First-principles data

Compound & Space group & Functional & Result \\
\hline
Co2RhPt & Cmcm & r²SCAN & D$_{calc}$ 13.34 g/cc; ΔE vs. competing phases -7 meV/atom; cohesive energy E$_{c}$ 5.22 eV/atom; total density of states (TDOS) at E$_{F}$ 0.53 per eV per atom \\
Zr$_{3}$InS$_{6}$ & P$\bar{3}$1m, trigonal & r²SCAN & D$_{calc}$ 3.57 g/cc; ΔE vs. competing phases 13 meV/atom; cohesive energy E$_{c}$ 5.32 eV/atom; total density of states (TDOS) at E$_{F}$ 0.35 per eV per atom \\
Sn$_{3}$Ni$_{5}$Li & P6$_{3}$22, hexagonal & r²SCAN & D$_{calc}$ 8.69 g/cc; ΔE vs. competing phases 63 meV/atom; cohesive energy E$_{c}$ 4.01 eV/atom; total density of states (TDOS) at E$_{F}$ 0.36 per eV per atom \\
Nb$_{2}$MnCo$_{2}$NiO$_{9}$ & P$\bar{3}$, trigonal & r2SCAN+rVV10 & D$_{calc}$ 5.79 g/cc; ΔE vs. competing phases 56 meV/atom; cohesive energy E$_{c}$ 5.95 eV/atom \\
PtTi$_{2}$BN & R$\bar{3}$m, rhombohedral & r²SCAN & D$_{calc}$ 9.43 g/cc; cohesive energy E$_{c}$ 6.49 eV/atom; total density of states (TDOS) at E$_{F}$ 0.48 per eV per atom \\
CsMgBi & Pnma & r2SCAN+rVV10 & D$_{calc}$ 5.75 g/cc; ΔE vs. competing phases 105 meV/atom; cohesive energy E$_{c}$ 2.25 eV/atom \\
Hg$_{2}$Nd$_{2}$Ba$_{2}$H & I$\bar{4}$, tetragonal & r2SCAN+rVV10 & D$_{calc}$ 7.36 g/cc; total density of states (TDOS) at E$_{F}$ 0.72 per eV per atom \\
MoSb$_{2}$O$_{8}$ & P$\bar{1}$, triclinic & r²SCAN & D$_{calc}$ 4.83 g/cc; cohesive energy E$_{c}$ 4.65 eV/atom \\
Mo$_{2}$Nb$_{2}$Ni$_{6}$O$_{17}$ & R32, rhombohedral & r2SCAN+U+rVV10 & D$_{calc}$ 5.28 g/cc \\
Mo$_{4}$Ta & I4/m, tetragonal & r²SCAN & D$_{calc}$ 11.69 g/cc; ΔE vs. competing phases 6 meV/atom; cohesive energy E$_{c}$ 6.20 eV/atom; total density of states (TDOS) at E$_{F}$ 0.43 per eV per atom \\
CrCuO$_{4}$ & Cmcm, orthorhombic & r2SCAN+U & D$_{calc}$ 4.23 g/cc; ΔE vs. competing phases -36 meV/atom \\
antiperovskite La3AlN & Pm-3m & r²SCAN & D$_{calc}$ 5.73 g/cc; ΔE vs. competing phases -65 meV/atom; cohesive energy E$_{c}$ 4.92 eV/atom; total density of states (TDOS) at E$_{F}$ 0.46 per eV per atom \\
W$_{3}$Pt$_{2}$O$_{12}$ & Cmm2, orthorhombic & r²SCAN & D$_{calc}$ 9.20 g/cc; ΔE vs. competing phases 216 meV/atom; cohesive energy E$_{c}$ 5.67 eV/atom \\
Sc$_{2}$Cs$_{3}$Te$_{4}$ & P$\bar{3}$m1, trigonal & r2SCAN+rVV10 & D$_{calc}$ 4.51 g/cc; ΔE vs. competing phases 88 meV/atom; cohesive energy E$_{c}$ 3.61 eV/atom; total density of states (TDOS) at E$_{F}$ 0.37 per eV per atom \\
MgGe$_{28}$MoTe$_{6}$Se$_{24}$ & P1, triclinic & r²SCAN & D$_{calc}$ 5.39 g/cc; ΔE vs. competing phases 113 meV/atom; cohesive energy E$_{c}$ 3.32 eV/atom; total density of states (TDOS) at E$_{F}$ 0.17 per eV per atom \\
Sn$_{4}$SF$_{6}$ & R3, rhombohedral & r2SCAN+rVV10 & D$_{calc}$ 4.98 g/cc; ΔE vs. competing phases 53 meV/atom; cohesive energy E$_{c}$ 4.03 eV/atom \\